Q: What does LDA give for a (110) surface slab of TiFe₂Rh (~8 Å thick, outermost Fe replaced by Os)?
A: The density of states within about 0.2 eV of the Fermi level is 1.032 states/eV per atom, the spin polarisation near the Fermi level is -9.50 % and the largest spin moment on one atom is 2.484 μB.

Task: estimate the r2SCAN+rVV10 result for neutral V_{W} (site 2 of 2) in trigonal ordered TaWS₁.₅Se₂.₅ in P3m1 (48-site supercell).
Answer: density of states within about 0.4 eV of the Fermi level 0.470 states/eV per atom

Task: estimate the r2SCAN result for a neutral Pt vacancy (next to 2 Co, 8 Pt and 2 Sn) in CoPt6Sn in P4/mmm (32-atom cell, from the pure elements).
Answer: formation energy 0.9 eV

Q: What does HSE06+D3(BJ) give for a 2D slab of monoclinic MnCoO₄ in C2/m (thickness 1 layer)?
A: The largest spin moment on one atom is 2.803 μB.

Q: What does HSE06 give for hexagonal Al₃As₂Sb in P6₃mc?
A: The formation energy is -0.5 eV/atom.

Q: What does r2SCAN+SOC give for tetragonal CdSnSb₂(110) surface in I4̄2d (18.4 Å slab)?
A: The ionization energy is 4.6 eV.

Task: estimate the DD-r2SCANH result for neutral Sr_{K} (site 1 of 2) in rhombohedral K₂SrSnCl₆ in R3 (30-site supercell) (remark: doubtful).
Answer: computed widest gap near the Fermi level 3.599 eV

Task: estimate the HSE03 result for tetragonal Ca₂AsH in P4/nmm.
Answer: computed smallest direct gap 2.045 eV

Q: What does HSE06 give for a (100) surface slab of MgNi₂Si₂ (≈11-Å-thick layer with the outermost Mg substituted by In, indices in the ordered crystal's lattice basis)?
A: The computed band gap is 0.0 eV.

Task: estimate the PET-MAD-S 1.6 (machine-learned potential) result for Ga_{Sc} in rock-salt scandium monosulphide (site fraction 1/16).
Answer: substitution energy 3.3 eV

Task: estimate the SCAN result for monoclinic Sr₈TeSe₃H₈ in C2/m (remark: doubtful: it includes the strain energy of another functional's geometry).
Answer: energy of mixing from Sr2TeH2 and Sr2SeH2 in the I4/mmm structure 6.974 meV/atom

Q: What does r2SCAN give for neutral Agᵢ in cubic Ag₃VSe₄ in P4̄3m (32-atom simulation cell, with respect to the elemental phases)?
A: The formation energy is 0.7 eV.

Task: estimate the MACE-MPA-0 (machine-learned potential) result for hexagonal plutonium(III) oxide(0001) surface (11.7 Å slab).
Answer: surface energy 0.8 J/m2

Q: What does HSE06 give for orthorhombic TiCoGe in Pnma?
A: The density of states within about 0.4 eV of the Fermi level is 0.488 states/eV per atom.

Q: What does MACE-MPA-0 (machine-learned potential) give for W_{Ti} (site 2 of 3) in tetragonal Ti₄Mo₃Al₉ in P4/mmm (site fraction 1/8)?
A: The substitution energy is 1.2 eV.

Task: estimate the WC result for Hg_{Tl} in monoclinic Na₂TlInS₄ in P2/m (site fraction 1/4).
Answer: net spin moment of the cell 0.999 μB and largest spin moment on one atom 0.162 μB